r2SCAN+rVV10 predicts that monoclinic C<sub>17</sub>H<sub>10</sub>Br<sub>2</sub>F<sub>2</sub>N<sub>6</sub> in P2<sub>1</sub>/m has an energy spacing of the two uppermost valence bands of 0.00 eV. r2SCAN predicts that FrPN2 in C2/c has an energy spacing of the two uppermost valence bands of 1.24 eV.